Simulation summary

Formula  System  Theory  Remark  Net Al growth per cycle (400 °C) [atoms/nm²]  Net Ni growth per cycle (400 °C) [atoms/nm²]
thermal ALD of Ni2Al3 on Al-terminated Ni2Al3(10-11) from Ni(EtCp)2, then Al(CH3CH(CH2)CH3)3  doses: 10 Pa for 2 s then 100 Pa for 10 s, with 5 s purges  a mean-field microkinetic model on optB88-vdW//rev-vdW-DF2 (worse than guessing on published processes)  this model missed its lab check; the model has no sink for the precursor's carbon, so any that stays limits growth; the cycles deposit an excess of the co-reactant's metal, with solid C favoured; the co-reactant alone keeps depositing its own metal  120000  0.00